Computed values

Formula; Space group; Method; States at the Fermi level per eV per atom of its element (Ba 5d); States at the Fermi level per eV per atom of its element (Ge 4s); States at the Fermi level per eV per atom of its element (Ge 4p)
MgBaGe₂; Pnma; r²SCAN; 0.18; 0.044; 0.17